{"formula": "ZnLaCaSbO6", "sg": "Cm", "xc": "SevenNet-0+D3(BJ) (machine-learned potential)", "formation energy [eV/atom]": -2.44}
{"formula": "CaP2N4", "sg": "Cc", "xc": "BEEF-vdW", "formation energy [eV/atom]": -0.78}